MgMnCoPt (#216), in the MgMnRhPt lattice by r2SCAN => density of states within about 0.2 eV of the Fermi energy 0.797 states/eV per atom, average electron speed at the Fermi level 2.987 10⁵ m/s, spin polarization near the Fermi level -58.76 %, Voigt–Reuss–Hill shear modulus 49.51 GPa, Young's modulus (Voigt–Reuss–Hill average) 125.8 GPa, stiffness matrix element C11 124.7 GPa
Sr2Ti2Sb2OF2 (I4/mmm), -1% biaxial strain in the (001) plane by optB88-vdW => calculated energy gap 0.00 eV
W2CoNiAl4 (P4/mmm) by r2SCAN => ρ 9.199 g/cm³, nearest-neighbor distance averaged over all atoms 2.527 Å, cell length a 3.830 Å, lattice parameter c 7.300 Å, avg. NN distance at the W site (8 neighbors) 2.773 Å
CsCrTe2 (R3m), +1% biaxial strain in the (0001) plane by PBEsol+SOC => maximum local spin moment 3.101 μ_B, largest magnitude of the atomic orbital moment μL 0.034 μ_B